With DFT (r2SCAN), we obtain for BaAuAlSn2 in I4mm (remark: metallic, and in good metals electrons carry most of the heat) a bulk-to-shear modulus ratio of 2.15, a v$_l$ of 3.57 km s⁻¹, a sound velocity v$_T$ (shear mode) of 1.91 km s⁻¹, a Debye sound velocity v$_D$ of 2.14 km s⁻¹, a Debye temperature of 214 K and a minimum lattice thermal conductivity κ$_{min}$ of 0.46 W m⁻¹ K⁻¹. Calculations on K$_2$Zn(SeO$_4$)$_2$·6H$_2$O in P2$_1$/c with DFT (r2SCAN) yield a bulk-to-shear modulus ratio of 2.41, a v$_l$ of 4.00 km s⁻¹, a sound velocity v$_T$ (shear mode) of 2.07 km s⁻¹, a Debye sound velocity v$_D$ of 2.32 km s⁻¹, a Debye temperature of 309 K and a minimum lattice thermal conductivity κ$_{min}$ of 0.91 W m⁻¹ K⁻¹. With r2SCAN+rVV10, we obtain for CaSb$_2$S$_4$ in C2 a bulk-to-shear modulus ratio of 3.12, a v$_l$ of 3.31 km s⁻¹, a sound velocity v$_T$ (shear mode) of 1.57 km s⁻¹, a Debye sound velocity v$_D$ of 1.77 km s⁻¹, a Debye temperature of 179 K and a minimum lattice thermal conductivity κ$_{min}$ of 0.42 W m⁻¹ K⁻¹. Calculations on In$_7$GeIrO$_8$ in F$\bar{4}$3m with DFT (r2SCAN) yield a bulk-to-shear modulus ratio of 2.55, a v$_l$ of 5.18 km s⁻¹, a sound velocity v$_T$ (shear mode) of 2.63 km s⁻¹, a Debye sound velocity v$_D$ of 2.95 km s⁻¹, a Debye temperature of 353 K and a minimum lattice thermal conductivity κ$_{min}$ of 0.94 W m⁻¹ K⁻¹. With r2SCAN+rVV10, we obtain for Ba$_2$RuRhSi$_2$ in P$\bar{4}$m2 (remark: metallic, and in good metals electrons carry most of the heat) a bulk-to-shear modulus ratio of 1.59, a v$_l$ of 3.36 km s⁻¹, a sound velocity v$_T$ (shear mode) of 1.96 km s⁻¹, a Debye sound velocity v$_D$ of 2.18 km s⁻¹, a Debye temperature of 214 K and a minimum lattice thermal conductivity κ$_{min}$ of 0.44 W m⁻¹ K⁻¹. With DFT (r2SCAN), we obtain for Y$_4$AgSeS$_2$ in P2/m (remark: metallic, and in good metals electrons carry most of the heat) a bulk-to-shear modulus ratio of 2.25, a v$_l$ of 4.87 km s⁻¹, a sound velocity v$_T$ (shear mode) of 2.57 km s⁻¹, a Debye sound velocity v$_D$ of 2.88 km s⁻¹, a Debye temperature of 301 K and a minimum lattice thermal conductivity κ$_{min}$ of 0.69 W m⁻¹ K⁻¹. Calculations on InF$_3$ in R$\bar{3}$c with DFT (r2SCAN) yield a bulk-to-shear modulus ratio of 0.91, a v$_l$ of 3.23 km s⁻¹, a sound velocity v$_T$ (shear mode) of 2.16 km s⁻¹, a Debye sound velocity v$_D$ of 2.36 km s⁻¹, a Debye temperature of 286 K and a minimum lattice thermal conductivity κ$_{min}$ of 0.70 W m⁻¹ K⁻¹. With DFT (r2SCAN), we obtain for Nb$_2$Au in Fmmm (remark: metallic, and in good metals electrons carry most of the heat) a bulk-to-shear modulus ratio of 3.59, a v$_l$ of 4.53 km s⁻¹, a sound velocity v$_T$ (shear mode) of 2.04 km s⁻¹, a Debye sound velocity v$_D$ of 2.30 km s⁻¹, a Debye temperature of 264 K and a minimum lattice thermal conductivity κ$_{min}$ of 0.71 W m⁻¹ K⁻¹.